Simulation summary

[one-shot HSE06 on r2SCAN+rVV10 orbitals and geometries] a free-standing (100) film of 6 cation layers cut from polar orthorhombic (Pca21) HfO2, polar axis c, 1×2 cell, bare, doped with 1 Mg for Hf and 1 O vacancy per 51 Å² cell, dopants in the outermost cation layer (remark: not checked against measurements; the doped film is only metastable): solution energy of Mg taking up rock-salt MgO and giving off monoclinic HfO2 = 0.190 eV per Mg
[r2SCAN+rVV10] vacuum-separated Hf0.5Zr0.5O2 (101) slab containing 6 cation planes and constructed from the tetragonal structure (space group P42/nmc), indexed on a 3.6 × 3.6 × 5.2 Å cell, Hf and Zr in alternate planes, bare, doped with 1 Mg for Hf and 1 O vacancy per 45 Å² cell, dopants in the outermost cation layer (remark: not checked against measurements; the doped film is only metastable): solution energy of Mg taking up rock-salt MgO and giving off monoclinic HfO2 = 0.126 eV per Mg, ΔE_vac(doped) − ΔE_vac(undoped) with ΔE_vac taken as dopant-side face minus far face = -0.20 eV